Calculated properties

Crystal, Symmetry, Theory, Result
orthorhombic ZrGe2C3, "Imm2, No. 44", r2SCAN, formation energy 0.2 eV per atom
tetragonal AuCsC2, "P4/mmm, No. 123", HSE06, formation energy 0.1 eV per atom
tetragonal Bi2SnGa4Se, "I-42m, No. 121", r2SCAN, min. optical phonon freq. at Γ (imag. as negative) 44.22 1/cm
monoclinic GaIn2YN4, "Pm, No. 6", HSE06, formation energy -0.4 eV per atom